Computed values

r2SCAN's bands fitted to HSE06's (with spin-orbit coupling) gives MgBe$_2$Te$_3$ (Cmc2$_1$) (temperature: 900, bands: hse06, carriers: electrons, doping: 19) an electronic band gap used (HSE06 hybrid functional, spin-orbit effects included) of 2.85 eV. r2SCAN meta-GGA gives the (11-20) face of Ta$_5$N$_6$ (P6$_3$/mcm) a surface energy per unit area of 2.34 J/m^2. HSE06 hybrid DFT gives LiBC (I4/mcm) a calculated electronic band gap of 1.34 eV. r2SCAN meta-GGA gives Hf$_2$ZrC$_3$ (P-3m1) a volume of 12.7 Å³/atom.